DFT results

Task: estimate the LC-ωPBE-D3(BJ)/SMD//B3LYP-D4 result for the aqueous cleavage of the Si-N bond of Si(OSiH3)3-NHSiH3 (a cluster model of silicon oxynitride) by water (3 further explicit waters, in pure water, associative path) (remark: this method missed its lab check).
Answer: G_rel of the 4th TS (Si–N bond-breaking step, 25 °C, separated reactants as reference) 27.6 kJ/mol and Gibbs free energy of the product complex relative to the separated reactants at 25 °C -3.4 kJ/mol

Q: What does LC-ωPBE-D3(BJ)/SMD//B3LYP-D4 give for Si-N scission by H₃PO₄ (aqueous, H-rich nitride or polysilazane cluster model SiH(NH₂)₂-NHSiH₃) (3 further explicit waters, etchant at 1 mol/L, associative path) (remark: this method missed its lab check; in ωB97M-V/SMD it lies below a neighboring minimum, so is no barrier from that side)?
A: The ΔG(TS4) vs. separated reactants (H transfer, 25 °C) is -62.7 kJ/mol.

Q: What does PBE0-D3(BJ)/SMD//B3LYP-D4 give for aqueous-phase OH⁻ attack cleaving the Si–O linkage of a SiF₃-OAs(OH)₂ cluster representing arsenic-doped oxide (3 further explicit waters, etchant at 1 mol/L, associative path) (remark: this method missed its lab check; in ωB97M-V/SMD it lies below a neighboring minimum, so is no barrier from that side)?
A: The ΔG(TS4) vs. separated reactants (H transfer, 25 °C) is -13.4 kJ/mol and the Gibbs energy of the fifth transition state relative to the separated reactants (Si-O breaks and H transfer, 25 °C) is -17.6 kJ/mol.

Q: What does r²SCAN-D4/SMD//B3LYP-D4 give for Si-Si bond cleavage in SiH₂(OH)-SiF₃ (a cluster model of silicon) by HF₂⁻ in aqueous solution (3 further explicit waters, etchant at 1 mol/L, associative path) (remark: this method missed its lab check; in ωB97M-V/SMD it lies below a neighboring minimum, so is no barrier from that side)?
A: The ΔG(TS4) vs. separated reactants (H transfer, 25 °C) is -16.1 kJ/mol.

Task: estimate the LC-ωPBE-D3(BJ)/SMD//B3LYP-D4 result for the aqueous reaction in which the HO₂⁻ anion oxidizes the silicon–tin bond of the SiGeSn model cluster SiF₃-SnH₃ (3 further explicit waters, etchant at 1 mol/L, multistep oxidation) (remark: this method missed its lab check; in ωB97M-V/SMD it lies below a neighboring minimum, so is no barrier from that side).
Answer: ΔG(TS4) vs. separated reactants (H transfer, 25 °C) -32.3 kJ/mol

Q: What does ωB97M-V/SMD//B3LYP-D4 give for the aqueous reaction SiF₃-NHSiH₃ + HF + HCl (Si–N cleavage, silicon nitride cluster model) (3 further explicit waters, etchant at 1 mol/L, its parts already together, associative path) (remark: this method missed its lab check)?
A: The ΔG(separated reactants → TS4) at 25 °C (H transfer with Si–N bond breaking) is 12.5 kJ/mol and the Gibbs free energy of the product complex relative to the separated reactants at 25 °C is -62.3 kJ/mol.

Task: estimate the DLPNO-CCSD(T)/CBS//B3LYP-D4 plus ωB97M-V/SMD solvation result for the aqueous SiF₃-GeH₃ + F⁻ reaction (Si–Ge cleavage, SiGe cluster model) (3 further explicit waters, etchant at 1 mol/L, associative path) (remark: this method missed its lab check).
Answer: G_rel of the 4th TS (2 hydrogen transfers, 25 °C, zero at separated reactants) 10.7 kJ/mol and Gibbs free energy of the product complex relative to the separated reactants at 25 °C -116.9 kJ/mol

Q: What does r²SCAN-D4/SMD//B3LYP-D4 give for the aqueous cleavage of the Si-N bond of Si(NH2)2F-NH2 (a cluster model of silicon nitride) by H3PO4 (3 further explicit waters, etchant at 1 mol/L, associative path) (remark: this method missed its lab check; in ωB97M-V/SMD it lies below a neighboring minimum, so is no barrier from that side)?
A: The ΔG(TS4) vs. separated reactants (H transfer, 25 °C) is -71.4 kJ/mol.

Task: estimate the r²SCAN-D4/SMD//B3LYP-D4 result for Si–N bond cleavage by aqueous OH⁻ in the silicon nitride cluster model Si(OH)₃-NH₂ (4 further explicit waters, etchant at 1 mol/L, associative path) (remark: this method missed its lab check).
Answer: G_rel of the 4th TS (Si–N bond-breaking step, 25 °C, separated reactants as reference) -12.3 kJ/mol and Gibbs free energy of the product complex relative to the separated reactants at 25 °C -59.8 kJ/mol

Task: estimate the PBE0-D3(BJ)/SMD//B3LYP-D4 result for hydrolysis of the Ge–O bond of Ge(OH)₃-OSi(OH)₃ (a cluster model of SiGe oxide) in aqueous solution (3 further explicit waters, in pure water, associative path) (remark: this method missed its lab check; the vibrations don't confirm a saddle).
Answer: G_rel of the 4th TS (Ge–O bond-breaking step, 25 °C, separated reactants as reference) 39.2 kJ/mol

Q: What does ωB97M-V/C-PCM//B3LYP-D4 give for H₂SO₄-assisted hydrolysis of the Si–N bond in the silicon nitride cluster model Si(NHSiH₃)₂F-NHSiH₃ in aqueous solution (3 further explicit waters, etchant at 1 mol/L, its parts already together, associative path) (remark: this method missed its lab check)?
A: The G_rel of the 4th TS (2 hydrogen transfers, 25 °C, zero at separated reactants) is 47.4 kJ/mol, the free energy of the adduct INT4 relative to the isolated reactants at 25 °C is 6.4 kJ/mol, the Gibbs free energy of the fifth intermediate (adduct) relative to the separated reactants at 25 °C is -5.4 kJ/mol, the Gibbs energy at 25 °C of the fifth transition state, in which the silicon–oxygen bond breaks, measured from the separate reactants is 32.0 kJ/mol, the Gibbs free energy of intermediate 6 (adduct) relative to the separated reactants at 25 °C is 16.8 kJ/mol and the Gibbs free energy change ΔG from the free reactants to the 7th intermediate (adduct) at 25 °C is -11.7 kJ/mol.

Task: estimate the LC-ωPBE-D3(BJ)/SMD//B3LYP-D4 result for the aqueous cleavage of the Si-N bond of SiF3-N(SiH3)2 (a cluster model of silicon nitride) by water (helped by NH4⁺) (3 further explicit waters, etchant at 1 mol/L, associative path) (remark: this method missed its lab check).
Answer: G_rel of the 4th TS (Si–N bond-breaking step, 25 °C, separated reactants as reference) 22.4 kJ/mol and Gibbs free energy of the product complex relative to the separated reactants at 25 °C -17.5 kJ/mol

Q: What does PBE0-D3(BJ)/SMD//B3LYP-D4 give for H₃PO₄-assisted hydrolysis of the Si–N bond in the silicon nitride cluster model SiF₃-N(SiH₃)₂ in aqueous solution (3 further explicit waters, etchant at 1 mol/L, associative path) (remark: this method missed its lab check)?
A: The G_rel of the 4th TS (Si–N bond-breaking step, 25 °C, separated reactants as reference) is 17.3 kJ/mol and the Gibbs free energy of the product complex relative to the separated reactants at 25 °C is -11.4 kJ/mol.

Q: What does r²SCAN-D4/SMD//B3LYP-D4 give for the rupture of the Si–N linkage of SiF₃–NHSiH₃ (a molecular model of silicon nitride) by H₃PO₄ and H₃O⁺ acting together in water (3 further explicit waters, etchant at 1 mol/L, its parts already together, associative path) (remark: this method missed its lab check)?
A: The ΔG(separated reactants → TS4) at 25 °C (H transfer with Si–N bond breaking) is 13.0 kJ/mol and the Gibbs free energy of the product complex relative to the separated reactants at 25 °C is -45.8 kJ/mol.

Q: What does ωB97M-V/SMD//B3LYP-D4 give for the rupture of the Si–N linkage of Si(NH₂)₃–NH₂ (a molecular model of silicon nitride) by H₃PO₄ and H₃O⁺ acting together in water (3 further explicit waters, etchant at 1 mol/L, its parts already together, associative path) (remark: this method missed its lab check; in ωB97M-V/SMD it lies below a neighboring minimum, so is no barrier from that side)?
A: The G_rel of the 4th TS (2 hydrogen transfers, 25 °C, zero at separated reactants) is -139.3 kJ/mol.

Task: estimate the PBE0-D3(BJ)/SMD//B3LYP-D4 result for Si-N bond breaking by OH⁻(aq) in SiCN modeled as a Si(NH₂)₃-N(CH₃)SiH₃ cluster (3 further explicit waters, etchant at 1 mol/L, associative path) (remark: this method missed its lab check).
Answer: Gibbs energy of the fourth transition state relative to the separated reactants (Si-N breaks and 2 H transfers, 25 °C) 60.7 kJ/mol and Gibbs free energy of the product complex relative to the separated reactants at 25 °C -28.1 kJ/mol

Task: estimate the r²SCAN-D4/SMD//B3LYP-D4 result for the aqueous cleavage of the Si-N bond of Si(NH2)3-NHSiH3 (a cluster model of silicon nitride) by water (helped by NH4⁺) (3 further explicit waters, etchant at 1 mol/L, associative path) (remark: this method missed its lab check).
Answer: ΔG(TS4) vs. separated reactants (H transfer, 25 °C) 0.9 kJ/mol, free energy of the adduct INT4 relative to the isolated reactants at 25 °C 0.4 kJ/mol, Gibbs energy of the hydrogen-transfer transition state TS5 referenced to infinitely separated reactants at 25 °C 2.7 kJ/mol, Gibbs free energy of the fifth intermediate (adduct) relative to the separated reactants at 25 °C -4.7 kJ/mol, Gibbs energy of the sixth activated complex (Si-N cleavage) minus the summed Gibbs energies of the isolated reactants at 25 °C 1.3 kJ/mol and Gibbs free energy of the product complex relative to the separated reactants at 25 °C -80.6 kJ/mol

Task: estimate the ωB97M-V/C-PCM//B3LYP-D4 result for H₃PO₄-assisted hydrolysis of the Si–O bond in the SiO₂ cluster model Si(OH)₂F-OSiH₃ in aqueous solution (3 further explicit waters, etchant at 1 mol/L, associative path) (remark: this method missed its lab check).
Answer: G_rel of the 4th TS (Si–O bond-breaking step, 25 °C, separated reactants as reference) 48.2 kJ/mol and Gibbs free energy of the product complex relative to the separated reactants at 25 °C 26.1 kJ/mol

Task: estimate the LC-ωPBE-D3(BJ)/SMD//B3LYP-D4 result for the aqueous cleavage of the Si-O bond of SiF2-O in the ring SiF2O(SiH2O)4 (a cluster model of SiO2) by HF2⁻ (3 further explicit waters, etchant at 1 mol/L, associative path) (remark: this method missed its lab check).
Answer: G_rel of the 4th TS (Si–O bond-breaking step, 25 °C, separated reactants as reference) 11.1 kJ/mol and Gibbs free energy of the product complex relative to the separated reactants at 25 °C -4.6 kJ/mol

Q: What does ωB97M-V/SMD//B3LYP-D4 give for H₃PO₄-assisted hydrolysis of the Si–N bond in the silicon nitride cluster model Si(NH₂)₂F-N(SiH₃)₂ in aqueous solution (3 further explicit waters, etchant at 1 mol/L, associative path) (remark: this method missed its lab check)?
A: The free energy of the fourth transition state (forming the Si–O bond) with respect to the isolated reactants at 25 °C is -28.8 kJ/mol, the free energy of the adduct INT4 relative to the isolated reactants at 25 °C is -46.4 kJ/mol, the Gibbs free energy of the fifth intermediate (adduct) relative to the separated reactants at 25 °C is -51.0 kJ/mol, the Gibbs energy of the sixth transition state relative to the separated reactants (H transfer, 25 °C) is -25.9 kJ/mol, the Gibbs free energy of intermediate 6 (adduct) relative to the separated reactants at 25 °C is -48.4 kJ/mol and the Gibbs energy of the seventh transition state relative to the separated reactants (Si-N breaks, 25 °C) is -31.2 kJ/mol.

Task: estimate the LC-ωPBE-D3(BJ)/SMD//B3LYP-D4 result for the aqueous cleavage of the Si-N bond of Si(OSiH3)(NH2)2-NHSiH3 (a cluster model of silicon oxynitride) by HF (3 further explicit waters, etchant at 1 mol/L, associative path) (remark: this method missed its lab check).
Answer: ΔG(TS4) vs. separated reactants (H transfer, 25 °C) -20.6 kJ/mol, free energy of the adduct INT4 relative to the isolated reactants at 25 °C -25.6 kJ/mol, Gibbs energy at 25 °C of the fifth transition state, in which the silicon–nitrogen bond breaks, measured from the separate reactants -14.9 kJ/mol and Gibbs free energy of the product complex relative to the separated reactants at 25 °C -95.3 kJ/mol

Q: What does ωB97M-V/SMD//B3LYP-D4 give for the aqueous cleavage of the Ge-N bond of Ge(OH)3-NHGeH3 (a cluster model of germanium oxynitride) by F⁻ (3 further explicit waters, etchant at 1 mol/L, associative path) (remark: this method missed its lab check)?
A: The G_rel of the 4th TS (Ge–N bond-breaking step, 25 °C, separated reactants as reference) is 44.4 kJ/mol and the Gibbs free energy of the product complex relative to the separated reactants at 25 °C is 6.4 kJ/mol.

Q: What does LC-ωPBE-D3(BJ)/SMD//B3LYP-D4 give for the hydrolytic cleavage of the Si–O bond in aqueous SiF₃-OH (3 further explicit waters, in pure water, associative path) (remark: this method missed its lab check)?
A: The G_rel of the 4th TS (Si–O bond-breaking step, 25 °C, separated reactants as reference) is 25.3 kJ/mol and the Gibbs free energy of the product complex relative to the separated reactants at 25 °C is 1.9 kJ/mol.

Q: What does ωB97M-V/SMD//B3LYP-D4 give for hydrolysis of the Ge–O bond of GeF₃-OSiH₃ (a cluster model of SiGe oxide) in aqueous solution (3 further explicit waters, in pure water, associative path) (remark: this method missed its lab check)?
A: The G_rel of the 4th TS (Ge–O bond-breaking step, 25 °C, separated reactants as reference) is -4.6 kJ/mol and the Gibbs free energy of the product complex relative to the separated reactants at 25 °C is -22.3 kJ/mol.